Computed values

a free-standing (101) film of 6 cation layers cut from rutile (P42/mnm) TiO2, 2×1 cell, with 5 H2O taken up on each face per 50 Å² cell; one-shot HSE06 on r2SCAN+rVV10 orbitals and geometries (remark: not checked against measurements; these methods wrongly put other TiO2 phases below rutile); E − E(bulk P42/mnm rutile + free H2O) at 0 K -96.5 meV per cation
substrate-free GeO2 film (tetragonal rutile, P42/mnm) with (101) orientation and 6 layers of cations, 5 adsorbed H2O per face in a 2×1 cell (46 Å²); one-shot HSE06 on r2SCAN+rVV10 orbitals and geometries (remark: not checked against measurements); E − E(bulk P42/mnm rutile + free H2O) at 0 K -103.7 meV per cation